DFT results

Within PBE+D3(BJ), VPtSe4 (space group #164) is found to have a mean density of states in a window of roughly ±0.2 eV centred on EF of 0.436 states/eV per atom, a spin polarization near the Fermi level of 77.14 % and a largest local spin magnetic moment μ_spin of 1.404 μ_B.